AuCuSn2 (space group Imm2) was studied in PBE, where its d_max from Au to its first coordination shell equals 2.934 angstrom.
AuSbS2 (space group C2/m) (at 0.5 GPa) was studied in PBE, where its d_max from Au to its first coordination shell equals 2.587 angstrom and its relative change in volume ΔV/V_0 equals -1.180 %.